{"formula": "PdCoNi6", "sg": "R-3m", "case": "at 10 GPa", "xc": "vdW-DF-C09", "calculated band gap [eV]": 0.00}